optB88-vdW//rev-vdW-DF2 run on reaction TiF₄* + Al* → TiF₃* + AlF* on Al-terminated Al₃Ti(110) precovered with 17.1 Al per nm², in-plane cell area 1.4 nm² (remark: the same calculation in rev-vdW-DF2 missed its lab check on clean surfaces' barriers; the surface itself rearranges; the layer rearranges into a higher form than its reference, and a lower one may exist; a structure isn't fully relaxed; the barrier may be too low, as DFT didn't follow the whole path; DFT didn't follow the whole path) finished: activation barrier from the separately adsorbed reactants = 0.14 eV
optB88-vdW//rev-vdW-DF2 run on reaction Ru(C6H6)(chd)* + O* → Ru(chd)* + cyclo[CH(O)CHCHCHCHCH]* on Ru(0001) precovered with 7.5 O per nm², 1.59 nm² cell, chd: 1,3-cyclohexadiene (remark: the same calculation in rev-vdW-DF2 missed its lab check on clean surfaces' barriers; the path may rise further; only an estimate, as no saddle converged) finished: activation barrier from the separately adsorbed reactants = 0.86 eV
optB88-vdW//rev-vdW-DF2 run on step in which adsorbed AlH₃ and adsorbed NiCl₂ react to give adsorbed AlH₃Cl and adsorbed NiCl on Al-terminated Ni₂Al₃(101̄1) (remark: the same calculation in rev-vdW-DF2 missed its lab check) finished: activation barrier from the separately adsorbed reactants = 0.52 eV
optB88-vdW//rev-vdW-DF2 run on the reaction Ni(CH2CHCH2)(Cp)* + H* → Ni(Cp)* + CH3CHCH2* on Ni/Si-terminated NiSi(010) (axes b < a < c) (remark: the same calculation in rev-vdW-DF2 missed its lab check; a lower path, on which other bonds change too, may exist; the barrier may be far too high, as the path may not begin at the reactant's lowest pose; only an estimate, as no saddle converged) finished: activation barrier from the separately adsorbed reactants = 1.03 eV
RPBE//rev-vdW-DF2 run on NH₃* + Cl* → NH₂* + HCl* on Rh(211) predosed to 5.6 Cl per nm², in-plane cell area 1.07 nm² (remark: the layer rearranges into a higher form than its reference, and a lower one may exist) finished: activation barrier from the separately adsorbed reactants = 1.56 eV, reverse activation barrier from the separately adsorbed products = 0.41 eV
rev-vdW-DF2 run on reaction Ni(tmeda)Cl2* + Al* → Ni(tmeda)Cl* + AlCl* on Al/Ni-terminated NiAl(110) precovered with 12.2 Al per nm², 1.64 nm² cell, tmeda: tetramethylethylenediamine (remark: this method missed its lab check on clean surfaces' barriers; an adsorbed state may be short-lived; it may split as it lands; the surface itself rearranges) finished: activation barrier from the separately adsorbed reactants = 0.39 eV
optB88-vdW//rev-vdW-DF2 run on MoCl₄* + Al* → MoCl₃* + AlCl* on Mo(321) predosed to 5.4 Al per nm², in-plane cell area 1.11 nm² (remark: the same calculation in rev-vdW-DF2 missed its lab check on clean surfaces' barriers; it may split as it lands; only an estimate, as no saddle converged) finished: activation barrier from the separately adsorbed reactants = 0.65 eV
RPBE//rev-vdW-DF2 run on the reaction Nb(CH3)3Cl2* + H* → Nb(CH3)3Cl* + HCl* on Si-terminated NbSi2(10-12) precovered with 9.8 H per nm², 1.53 nm² cell (remark: the layer rearranges into a higher form than its reference, and a lower one may exist; the barrier may be too low, as DFT didn't follow the whole path; DFT didn't follow the whole path) finished: activation barrier from the separately adsorbed reactants = 1.46 eV